Within r2SCAN+rVV10, the reaction [C6H5O]* + MoO2Cl2 → Cl* + [C6H5O]MoO2Cl at a full inhibitor layer of phenol (bound by phenol + OH* → C6H5O* + H2O; 4.1 per nm²) on amorphous SiO2 with 4.1 OH/nm² (1.45 nm² cell) (remark: not checked against measurements; one patch of a glass that a learned potential made; the slab has a lower form) is found to have a transition-state energy referenced to the reactants at infinite separation of 1.54 eV, an activation energy from the adsorbed state of 2.03 eV, a ΔE_rxn (separated reactants → adsorbed products) of 0.47 eV and a reaction energy from the separated reactants to the separated products of 1.18 eV.